DFT results

## HfNiP (space group Pnma, No. 62), neutral Ni-site vacancy (VNi), 24 atoms/cell
mBEEF results
average DOS within approximately ±0.4 eV of the Fermi level: 0.450 states/eV per atom

## Nb2FeB2 (space group P4/mbm, No. 127), neutral B-site vacancy (VB), 30 atoms/cell
SCAN+rVV10 results
average DOS within approximately ±0.4 eV of the Fermi level: 0.436 states/eV per atom
spin polarization near E_F: 12.53 %
net spin magnetic moment per cell: 10.61 μB
largest local spin magnetic moment μ_spin: 2.152 μB

## MnSnF6 (space group P-1, No. 2)
DD-RSH-CAM results
computed maximum bandgap in the neighbourhood of the Fermi energy: 8.540 eV
computed E_LUMO − E_HOMO: 8.540 eV
largest local spin magnetic moment μ_spin: 4.573 μB

## (100) InGa3Al2N6 surface (space group C2, No. 5), 9.6 Å thick film
hybrid DFT (HSE06) results
E_vac − E_VBM: 6.42 eV

## (100) Sc3PdGe3 surface (space group C2/m, No. 12), 9.5 Å thick film
hybrid DFT (HSE06) results
average DOS within approximately ±0.2 eV of the Fermi level: 0.463 states/eV per atom

## NiWP2 (space group P63/mmc), (10-10) surface, 8.6 Å film
hybrid DFT (HSE06) results
average DOS within approximately ±0.2 eV of the Fermi level: 0.409 states/eV per atom

## open-framework Si (Si24), Zn substitutional (ZnSi) (site 1 of 3), sublattice concentration 1/60
TM results
remark: doubtful: the moment doesn't fit the electron count, so bands are partly filled on this k-mesh
net spin magnetic moment per cell: 1 μB
largest local spin magnetic moment μ_spin: 0.163 μB

## RhPoBr (space group C2/m, No. 12), two-dimensional (2D) nanosheet, 1L nanosheet
BEEF-vdW results
E_vac − E_VBM: 5.38 eV